Computed values

Task: estimate the GGA-PBEsol result for thortveitite-type YDS (uniaxial strain ε = +1% along [001]).
Answer: electron effective mass 0.51 m_e

Q: What does MACE-MPA-0 (machine-learned potential) give for rhombohedral ZrMoN₂ (space group R3̄m) (remark: without LO-TO splitting)?
A: The highest zone-center phonon is 430 cm-1.

Task: estimate the HSE06@PBE result for rhombohedral Cd₂SSe (space group R3m) (+0.5% equibiaxial strain in (0001)).
Answer: theoretical band gap 1.52 eV

Q: What does PBE0@PBE give for rhombohedral Bi₃AsSe₃ (space group R3m)?
A: The theoretical band gap is 2.21 eV.